Calculated properties

[PBEsol] intermetallic NdNi4In [F-43m]: ρ = 9.595 g/cm³, average nearest-neighbour interatomic distance = 2.599 angstrom, unit-cell parameter a = 6.992 angstrom, mean distance between the neodymium site and the 16 closest atoms = 2.933 angstrom [expt.: a = 7.118 Å (MgCu4Sn type)]
[PBEsol] intermetallic Mg2NbIn [P4/mmm]: lowest optical phonon frequency at Γ (imaginary shown as negative) = 142.4 cm⁻¹, phonon-limited basal-plane resistivity at 300 K = 12.05 uOhm cm, c-axis resistivity due to electron-phonon scattering at 300 K = 12.96 uOhm cm, electron-phonon coupling strength λ = 0.127, electron mean free path λ (300 K) = 17.80 nm
[PBEsol] CuAg [P-6m2]: bulk elastic modulus = 135 GPa
[EV93] PbNa2Se2O8 [R-3m]: effective mass of electrons = 0.63 mₑ